Compound, Case, Method, Remark, Stable charge state at the VBM of Si0.75Ge0.25 [e], Charge state with the lowest formation energy for EF at the CBM of Si0.75Ge0.25 [e]
N on Si's site near the interface of pseudomorphic Si0.75Ge0.25 on Si(001), "3.7 Å deep on the Si side of interface 1, 4 Si bonds at the site", HISS, one site in one model; shallow levels aren't counted, 1, -1